{"compound": "an As vacancy with added F near the interface of Al2O3 on cation-terminated In0.5Ga0.5As(001)", "system": "2.0 Å into the In0.5Ga0.5As from interface 1, the upper cation-terminated (001) face of In0.5Ga0.5As against Al2O3", "method": "HSE06", "remark": "one site in one model; includes a wider rearrangement of the stack; not checked against measurements", "EB for F relative to F_i 6.6 Å into In0.5Ga0.5As (EF at In0.5Ga0.5As VBM, EB > 0 bound) [eV]": 1.76, "binding energy (positive if bound) relative to interstitial F 6.6 Å into the In0.5Ga0.5As, Fermi level at mid-gap of In0.5Ga0.5As [eV]": 1.55, "Eb (positive = bound) vs. F_i at 6.6 Å depth in In0.5Ga0.5As, EF = E_CBM of In0.5Ga0.5As [eV]": 1.55}
{"compound": "Ru", "space_group": "P63/mmc", "system": "ordered alloy with Zr on 1 of 16 Ru sites, neutral Ru15Zr cell of symmetry P-6m2, in tension along [0001], other stresses relaxed", "method": "PBEsol", "remark": "not checked against measurements; earlier instabilities weren't tested; the pure host has one before its peak", "theoretical tensile strength, taken at the first true-stress peak [GPa]": 35.7, "ε_eng at peak tensile stress [%]": 12.5, "change in ideal tensile strength relative to the pure host [%]": -25.2}
{"compound": "the reaction SiH2I2* → SiHI2* + H* on Ni/Si-terminated NiSi(111) precovered with 1.9 (EtCp) per nm²", "system": "1.54 nm² cell", "method": "RPBE//rev-vdW-DF2", "remark": "not checked against measurements", "reaction energy with each species adsorbed separately [eV]": -1.35}
{"compound": "gaseous ScMe2", "system": "name: dimethylscandium", "method": "binary-encounter-Bethe (BEB) theory on G0W0 levels//ωB97X-D3(BJ)", "remark": "not checked against measurements", "electron collisional ionisation rate coefficient in a Maxwellian plasma with kT_e = 2 eV [m³/s]": 1.3e-15, "electron collisional ionisation rate coefficient in a Maxwellian plasma with kT_e = 3 eV [m³/s]": 6.2e-15, "electron collisional ionisation rate coefficient in a Maxwellian plasma with kT_e = 5 eV [m³/s]": 2.7e-14, "electron collisional ionisation rate coefficient in a Maxwellian plasma with kT_e = 10 eV [m³/s]": 1.1e-13}
{"compound": "amorphous Si2N2O surface bearing 1.7 NH2 groups, 3.4 OH groups and 3.4 NH groups per square nanometer", "system": "etch step (*NH)2(*O)Si(OH) + HCl(g) → (*NH)2(*O)SiCl + H2O(g) (HCl replacing OH), Si site, starting coordination 2 O (1.62, 1.66 Å) + 2 N (1.70, 1.73 Å), rupture of the 1.62 Å bond, lateral cell area 1.18 nm²", "method": "HSE06-D3(BJ)//r2SCAN+rVV10", "remark": "r2SCAN+rVV10 missed its lab check on barriers; a proton is already shared or passed in the adsorbed state; its edge-sharing tetrahedra may be unusually reactive; one patch of a glass that a learned potential made; one site of one small amorphous model; the surface is metastable, as it has a lower form", "intrinsic activation barrier (referenced to the adsorbed reactants) [eV]": 1.70}
{"compound": "SiHCl3 adsorbed on Si-terminated tetragonal MoSi2(112) precovered with 19.4 Mo per nm²", "system": "1.24 nm² cell", "method": "rev-vdW-DF2", "remark": "this method missed its lab check on clean surfaces; an adsorbed state may be short-lived; it may split as it lands; it binds differently on the clean surface", "shift in adsorption energy vs. the clean surface (positive if weaker) [eV]": -0.77}
{"compound": "pristine β-Si3N4(10-10)", "system": "F atom (bonded to H, and to Si of the surface) of intact adsorbed HF, areal coverage of 0.76 per square nanometer", "method": "PBEsol ΔSCF on r2SCAN+rVV10 geometries", "remark": "not checked against measurements; at best metastable, as a reacted form is lower; less sure, as electrons probably drifted into a level that the hole pulls down", "F 1s XPS chemical shift referenced to the F atom bonded to H in the free HF molecule [eV]": 1.38}
{"compound": "clean InP(110) surface", "system": "reaction AsH2C(CH3)3(g) → AsH2* + C(CH3)3* (dissociative adsorption; AsH2 goes to the In atom and C(CH3)3 to the P atom) at two bonded surface atoms (bare In and bare P), 1.47 nm² supercell", "method": "r2SCAN+rVV10", "remark": "not checked against measurements", "ΔE_ads before reaction (negative if bound) [eV]": -1.00, "reaction energy relative to the separated reactants [eV]": -1.34}
{"compound": "(2×1)-reconstructed Ge(100) surface with each dimer capped by one SH and one H and all SH on the same side of the row", "system": "band of the bend of SH bonded to Ge (the higher in wavenumber of 2 such; one mode per cell) at the reacting site before the step S-H* + SiMe3(NMe2) → S-SiMe3* + HNMe2, 1.3 nm² surface cell", "method": "r2SCAN+rVV10", "harmonic vibrational frequency [cm⁻¹]": 735, "harmonic wavenumber with deuterium substituted for hydrogen [cm⁻¹]": 534}
{"compound": "InGaZnO4 (IGZO)", "space_group": "P2/m, #10", "system": "complex formed by substitutional tungsten on the indium site and a zinc antisite on the gallium site, Ga and Zn ordered in rows, charge +1, spin 1/2, on the In site with 6 O at a mean 2.19 Å, about C1 symmetry, nucleus: In with 6 O at 2.14 to 2.31 Å, 3.34 Å from the atom with the most spin, mean of 2 alike", "method": "r2SCAN on HSE06 geometries", "¹¹⁵In nuclear quadrupole coupling constant [MHz]": 213, "spin density integrated over the atom's Voronoi cell [electrons]": 0.017}
{"compound": "bare anatase TiO2(101)", "system": "F atom (bonded to Ti of the surface) of reacted ClF3 (split into ClF2 (on O) and F (on Ti)), coverage 0.86 per nm²", "method": "HSE06 ΔSCF on r2SCAN+rVV10 geometries", "remark": "not checked against measurements; other products may be lower", "F 1s chemical shift referenced to gas-phase ClF3, mean of 3 F bonded to Cl [eV]": -3.73}
{"compound": "SiH(NMe2)3 adsorbed on W(110), with half a layer of O in threefold hollows (2×1)", "system": "associative (non-dissociative) adsorption at 0.88 nm⁻²", "method": "vdW-DF2", "remark": "at best metastable, as a reacted form is lower in r2SCAN+rVV10", "shortest interfacial N-W bond, adsorbate N to substrate W [angstrom]": 2.38}
{"compound": "w-aluminum nitride", "system": "complex formed by substitutional silicon on the aluminum site and an aluminum monovacancy, charge +1, spin 3/2, about C1 symmetry, nucleus: Al with 4 N at 1.87 to 1.92 Å, 5.05 Å from the atom with the most spin", "method": "HSE06", "remark": "the ground state is unsure; the isotropic part lacks core polarization", "isotropic ²⁷Al HFCC [MHz]": -10.2, "axial part b of the aluminum-27 hyperfine interaction (A∥ = A_iso + 2b) [MHz]": 0.41}
{"compound": "NbSi2 (niobium disilicide)", "space_group": "P6222, #180", "system": "dissolved Na, chemical potentials bounded by the elemental phases or spontaneous vacancy formation, competing compounds not considered", "method": "optB86b-vdW on r2SCAN geometries", "remark": "not checked against measurements", "activation energy for interstitial diffusion at equilibrium under Nb-rich conditions, referenced to the most stable site [eV]": 4.21, "activation energy for interstitial diffusion at equilibrium under Si-rich conditions, referenced to the most stable site [eV]": 4.21}
{"compound": "amorphous Ga-Zn oxide (Ga:Zn = 1:2)", "system": "O atom (bonded to 1 Ga and 3 Zn; 2.73 Å from the defect) at an O vacancy holding two H (charge 0; as two H on metals; the missing O was bonded to 1 Ga and 3 Zn; nearest metals Zn at 2.0 Å, Ga at 2.2 Å, Zn at 2.3 Å, Zn at 2.3 Å and Ga at 3.3 Å)", "method": "LAK on r2SCAN geometries", "remark": "such values missed their lab check; a learned potential made the glass", "¹⁷O quadrupolar coupling constant C_Q [MHz]": 2.34}
{"compound": "a bilayer of GaSe-type GaInSe2 (Se-In-Ga-Se from the bottom) on SnSe2 in AbC CaaC stacking", "system": "sites lettered from the bottom, anions in capitals, strained to a common lattice", "method": "rev-vdW-DF2", "remark": "not checked against measurements", "potential step ΔV (upper minus lower vacuum) [mV]": 235.1}